DFT results

Formula; Symmetry; Method; Result
Cu2CoGeSe4; I-4, #82; r²SCAN; mean electron effective mass 0.52 electron masses
NiVSe2; P21/c, #14; r2SCAN+rVV10; "mean Bader basin volume (Ni) 11.6 Å³; mean Bader basin volume (V) 10.1 Å³; mean Bader basin volume (Se) 25.6 Å³"